Simulation summary

We ran DD-PBE0 on HSE06 geometries on an interstitial C atom paired with substitutional S in Si (charge +1, spin 1/2, about Cs symmetry, nucleus: Si with 1 C at 1.89 Å and 3 Si at 2.34 to 2.43 Å, 1.89 Å from the atom with the most spin) (remark: the isotropic part lacks core polarization) and found that its ²⁹Si a_iso is 20.2 MHz and its ²⁹Si anisotropic hyperfine parameter b (with A∥ = a + 2b) is 1.06 MHz.